Calculated properties

Within DFT-PBE, PbLa2TiO6 (space group R-3) (at 3 GPa) is found to have a ΔV/V of -3.067 %. CsBiF4 (space group R-3m) (at 1.5 GPa) was studied in DFT (r2SCAN), where its ΔV/V equals -2.772 %. Within DFT-PBEsol, HfMoN2 (space group P-6m2) (at 6 GPa) is found to have a ΔV/V of -1.827 %. Within PBE+D3(BJ), hexagonal ordered Ge$_{0.5}$Si$_{0.5}$C (space group No. 187) (at 4 GPa) is found to have a ΔV/V of -8.228 %. rhombohedral Al1 Ga1 In2 O6 (space group No. 146) (at 7.5 GPa) was studied in DFT-PBE, where its ΔV/V equals -4.235 %. rhombohedral Mg1 O1 S1 Sr1 (space group No. 160) (at 8 GPa) was studied in DFT-PBE, where its ΔV/V equals -9.150 %. ScTaO4 (space group P-4m2) (at 6 GPa) was studied in DFT-PBEsol, where its ΔV/V equals -2.847 %. Within DFT-PBEsol, hexagonal Ge1 Pd4 Ti1 (space group No. 187) (at 9 GPa) is found to have a ΔV/V of -4.265 %.